DFT results

1. orthorhombic La3Ag2Ga3 (space group Cmcm, no. 63): DFT-r2SCAN heat of formation -0.6 eV atom⁻¹
2. orthorhombic Ba3InAlSi2 (space group Imm2, no. 44): DFT-r2SCAN heat of formation -0.5 eV atom⁻¹
3. orthorhombic Y2ZnIn2 (space group Amm2, no. 38): DFT-r2SCAN heat of formation -0.5 eV atom⁻¹
4. Cs2PuBr5Cl (space group Cm): r2SCAN+U heat of formation -2.0 eV atom⁻¹
5. tetragonal Y2MgCu3Ga4 (space group P-4m2, no. 115): DFT-r2SCAN heat of formation -0.5 eV atom⁻¹
6. monoclinic Pd2Ag2AuIn2 (space group C2/m, no. 12): DFT-r2SCAN heat of formation -0.3 eV atom⁻¹
7. rhombohedral TiSb3(PO4)6 (space group R3, no. 146): r2SCAN+U heat of formation -2.3 eV atom⁻¹
8. triclinic Ca4H5Si3B5O20 (space group P1, no. 1): DFT-r2SCAN heat of formation -2.6 eV atom⁻¹